Calculated properties

formula & method & remark & minimum adatom–F distance in the ground-state adsorption geometry [Å] & height above the topmost atom of the clean surface at the most stable adsorption site [Å] & Bader partial charge at the energetically preferred site [e] & magnitude of the adatom's Hirshfeld magnetic moment (spin only) at the lowest-energy site [Bohr magnetons] \\
\hline
a single In adatom on TiN(111), with a full layer of F in the places of the next N & r²SCAN+rVV10 & an idealized termination & 2.46 & 1.97 & 0.88 & 0.00 \\